[r2SCAN] Ta at the Σ5 (210)[001] symmetric tilt grain boundary in bcc Mo, one solute atom per 0.89 nm² (remark: not checked against measurements): solute energy at the most stable free-surface site on either side of the fracture, relative to substitutional solution in bulk Mo (negative = segregates) = -0.02 eV